Computed values

CuAu-I ordered InGaAs2 in P-4m2, Si on In's site next to interstitial H, In and Ga in alternate (001) planes (the real alloy is mostly random), charge 0, Cs symmetry, local vibrational mode: the 2nd highest of 5, a bend or wag of H across its bond to Si
functional: r2SCAN
H→D isotope shift of the defect's harmonic vibrational frequency: -257.5 cm^-1
ratio of harmonic wavenumbers before and after replacing the H atom in the defect with deuterium: 1.406

m-ZrO$_2$, pair made of a H interstitial and La substituting for Zr, in its lowest form at each charge
functional: HSE06
remark: not checked against measurements
CTL (0/-2) referenced to the valence band edge, cell volume changed hydrostatically by -1.5%: 4.146 eV
CTL (0/-2) referenced to the valence band edge, cell volume changed hydrostatically by +1.5%: 4.192 eV
(0/-2) charge transition level above the VBM at +2% biaxial strain in the (001) plane: 4.181 eV
CTL (0/-2) referenced to the valence band edge at -1% strain, uniaxial loading along [100]: 4.159 eV
CTL (0/-2) referenced to the valence band edge at +1% strain, uniaxial loading along [100]: 4.160 eV

rhombohedral LaAlO3 in R-3c, Mg on Al's site next to Si on Al's site, in its lowest form at each charge
functional: HSE06
remark: rough, as the host's stress is far from linear; the supercell may bias an open shell's anisotropy; not checked against measurements
∂E^f/∂ε$_{biax}$, (001) plane, tensile ε > 0, q = +1, E$_F$ = VBM: -105 meV/%
minimum ∂E$_{form}$/∂ε over orientations, uniaxial tension along [100] with lateral relaxation, charge state +1, Fermi level at E$_v$: -33 meV/%
max ∂E$_{form}$/∂ε for [100] uniaxial stress, tension positive, maximum taken over orientations, charge state q = +1, ε$_F$ = VBM: -13 meV/%

Ge(111) with a full layer of H, one on each top Ge atom, etch step (*Ge)3GeBr + Br(g) → (*Ge)2GeBr2 + *Ge• (Br• breaking the Ge-Ge back bond), 1.25 nm² cell
functional: r2SCAN+rVV10
remark: its electronic state is in doubt; the saddle covers only part of the step; the saddle may be that of another motion
change in activation energy on including zero-point energy, with the barrier taken from the path's initial configuration: -0.01 eV

gaseous CuCp(OH2), name: aqua(cyclopentadienyl)copper
functional: CCSD(T)//ωB97X-D3(BJ)
remark: not checked against measurements
VIE: 7.11 eV
ionization energy (adiabatic, cation rearranged): 6.96 eV
E(neutral) − E(anion) at the optimised anion geometry (weakly bound fragments): 1.57 eV

Al$_3$InP$_4$ in #215, Mn interstitial, an ordered alloy
functional: HSE06
remark: a lower state may be missing; this method missed its lab check on levels
ZPL (h⁺ capture at q = +1): 1.57 eV
Franck-Condon shift d$_{FC}$ for capture of a hole by a center of charge +1: 0.20 eV
luminescence peak if a centre of charge +1 captures a hole radiatively: 1.37 eV
emission linewidth at room temperature for hole capture by the +1 charge state: 0.26 eV

a-SiO$_2$ with free OH at 1.4 per nm², ligand transfer O* + BF3 → O-BF2* + F*, which hands F to a top Si atom (originally bonded to 4 O), 1.45 nm² cell
functional: HSE06-D3(BJ)//r2SCAN+rVV10
remark: not checked against measurements; one patch of a glass that a learned potential made; the site is in a strained three-membered ring; the surface is metastable, as it has a lower form
energy barrier from the adsorbed state: 0.31 eV
apparent activation barrier relative to the separated reactants: -0.15 eV
reverse barrier: 1.74 eV
overall barrier height, max(E$_j$ − E$_i$) for state j after state i: 0.31 eV

Ta diffusion along the coincident-site Rh(111)/SiO$_2$(0001) heterointerface (O-terminated α-quartz SiO$_2$), matched at 13:4 surface cells, rotated by 13.9°, SiO2 strained by -1.5% and -1.5%
functional: PBEsol
remark: the same calculation in r2SCAN missed its lab check; an idealized interface; metastable, as the host can rebuild around the defect
energy of interstitial or interstitialcy Ta above the most favourable Ta configuration there: 1.59 eV